Within r2SCAN, an O atom (bonded to 1 Ga and 2 Zn; 1.80 Å from the defect) at interstitial H (charge -1; as a hydroxyl; nearest metals Zn at 2.1 Å, Ga at 2.4 Å, In at 2.5 Å, Zn at 2.6 Å and Zn at 2.7 Å) in InGaZnO4 in the amorphous phase (remark: not checked against measurements; a learned potential made the glass; metals trap two of the electrons, and in HSE06 such forms are almost never as stable as charge +1; includes a lasting rearrangement of the glass; without the cell's charged background, about 0.2 eV higher per unit of positive charge; with the core hole its sign may differ) is found to have an initial-state O 1s binding-energy shift (relative to its element's mean in the defect-free film) of 0.26 eV and an initial-state O 1s binding-energy shift (relative to the same atom without the defect) of 0.44 eV.

An O atom (bonded to 1 In and 2 Ga; 3.83 Å from the defect) at an O vacancy holding two H (charge +2; as one H on metal and a hydroxyl; the missing O was bonded to 3 In; nearest metals In at 1.8 Å, In at 2.2 Å, In at 2.3 Å, In at 3.7 Å and In at 3.7 Å) in amorphous In-Ga-O with In:Ga = 3:1 was studied in r2SCAN (remark: not checked against measurements; a learned potential made the glass; without the cell's charged background, about 0.2 eV higher per unit of positive charge; with the core hole its sign may differ), where its initial-state O 1s binding-energy shift (relative to its element's mean in the defect-free film) equals -0.09 eV and its initial-state O 1s binding-energy shift (relative to the same atom without the defect) equals 0.11 eV.

Within r2SCAN, an O atom (bonded to 4 In; 3.56 Å from the defect) at an O vacancy holding one H (charge -1; as H on metal; the missing O was bonded to 3 In and 1 Zn; nearest metals Zn at 1.6 Å, In at 2.1 Å, In at 2.2 Å, In at 3.6 Å and In at 3.7 Å) in In-Ga-Zn oxide (amorphous, 4:1:1 metal atomic ratio) (remark: not checked against measurements; a learned potential made the glass; it may ionize in a larger cell; metals trap two of the electrons, and in HSE06 such forms are almost never as stable as charge +1; includes a lasting rearrangement of the glass; without the cell's charged background, about 0.2 eV higher per unit of positive charge; with the core hole its sign may differ) is found to have an initial-state O 1s binding-energy shift (relative to its element's mean in the defect-free film) of -0.39 eV and an initial-state O 1s binding-energy shift (relative to the same atom without the defect) of -0.46 eV.

Within r2SCAN, an O atom (bonded to 1 In, 1 Ga and 2 Zn; 2.60 Å from the defect) at an O vacancy holding two H (charge 0; as two H on metals; the missing O was bonded to 1 In and 3 Zn; nearest metals Zn at 1.9 Å, Zn at 2.1 Å, Zn at 2.3 Å, In at 2.6 Å and Zn at 3.1 Å) in In-Ga-Zn oxide (amorphous, 1:1:4 metal atomic ratio) (remark: not checked against measurements; a learned potential made the glass; with the core hole its sign may differ) is found to have an initial-state O 1s binding-energy shift (relative to its element's mean in the defect-free film) of 0.29 eV and an initial-state O 1s binding-energy shift (relative to the same atom without the defect) of 0.06 eV.

An O atom (bonded to 1 In, 2 Ga and 1 Zn; 3.93 Å from the defect) at interstitial H (charge -1; as a hydroxyl; nearest metals Ga at 2.4 Å, In at 2.7 Å, In at 2.9 Å, Zn at 2.9 Å and In at 3.1 Å) in In-Ga-Zn oxide (amorphous, 2:1:1 metal atomic ratio) was studied in r2SCAN (remark: not checked against measurements; a learned potential made the glass; the structure isn't a minimum in HSE06; it may ionize in a larger cell; metals trap two of the electrons, and in HSE06 such forms are almost never as stable as charge +1; includes a lasting rearrangement of the glass; without the cell's charged background, about 0.2 eV higher per unit of positive charge; with the core hole its sign may differ), where its initial-state O 1s binding-energy shift (relative to its element's mean in the defect-free film) equals 0.03 eV and its initial-state O 1s binding-energy shift (relative to the same atom without the defect) equals -0.15 eV.

Within r2SCAN, an O atom (of a hydroxyl; neighbours Ga at 1.96 Å (which has 5 O), Ga at 2.12 Å (4 O); H at 0.967 Å; 0.97 Å from the defect) at interstitial H (charge -1; as a hydroxyl; nearest metals Ga at 2.4 Å, Ga at 2.7 Å, Ga at 3.6 Å, Ga at 3.7 Å and Ga at 3.7 Å) in Ga2O3 in the amorphous phase (remark: not checked against measurements; a learned potential made the glass; metals trap two of the electrons, and in HSE06 such forms are almost never as stable as charge +1; without the cell's charged background, about 0.2 eV higher per unit of positive charge; with the core hole its sign may differ) is found to have an initial-state O 1s binding-energy shift (relative to its element's mean in the defect-free film) of -0.39 eV and an initial-state O 1s binding-energy shift (relative to the same atom without the defect) of -0.24 eV.

An O atom (bonded to 1 Ga and 2 Zn; 3.14 Å from the defect) at an O vacancy (charge +2; the missing O was bonded to 1 In, 1 Ga and 1 Zn; nearest metals Zn at 2.4 Å, In at 2.5 Å, Ga at 2.8 Å, Zn at 3.1 Å and Zn at 3.3 Å) in In-Ga-Zn oxide (amorphous, 1:3:2 metal atomic ratio) was studied in r2SCAN (remark: not checked against measurements; a learned potential made the glass; without the cell's charged background, about 0.2 eV higher per unit of positive charge; with the core hole its sign may differ), where its initial-state O 1s binding-energy shift (relative to its element's mean in the defect-free film) equals -0.04 eV and its initial-state O 1s binding-energy shift (relative to the same atom without the defect) equals -0.32 eV.

An O atom (bonded to 1 Ga and 3 Zn; 2.82 Å from the defect) at interstitial H (charge -1; as H on metal; nearest metals Ga at 1.6 Å, Zn at 2.4 Å, Ga at 3.0 Å, Ga at 3.2 Å and Zn at 3.3 Å) in amorphous Ga-Zn-O with Ga:Zn = 1:1 was studied in r2SCAN (remark: not checked against measurements; a learned potential made the glass; usually not the lowest form at this charge; without the cell's charged background, about 0.2 eV higher per unit of positive charge; with the core hole its sign may differ), where its initial-state O 1s binding-energy shift (relative to its element's mean in the defect-free film) equals 0.36 eV and its initial-state O 1s binding-energy shift (relative to the same atom without the defect) equals -0.03 eV.